Crystal, Symmetry, System, Theory, Result
Sn6Si3C, "I-4m2, #119", at 4 GPa, SG4, density of states within about 0.2 eV of the Fermi level 0.207 states/eV per atom
NpS2, "P4/nmm, #129", -, HSE06 hybrid DFT, density of states within about 0.2 eV of the Fermi level 0.185 states/eV per atom; spin polarisation near the Fermi level 25.30 %; largest spin moment on one atom 3.672 μB
PdCuAuIn, "Pmmm, #47", -, rev-vdW-DF2, density of states within about 0.2 eV of the Fermi level 0.379 states/eV per atom; mean Fermi velocity 7.454 10⁵ m/s
RuAu3Al4, "P4/mmm, #123", -, optPBE-vdW, density of states within about 0.2 eV of the Fermi level 0.422 states/eV per atom